Simulation summary

## tetragonal BrFNa2 (P4/mmm)
SCAN+rVV10 results
remark: doubtful: the cell and its end members may not have kept one structure
NaF–NaBr mixing energy (Fm-3m endmembers as reference): 243.8 meV atom⁻¹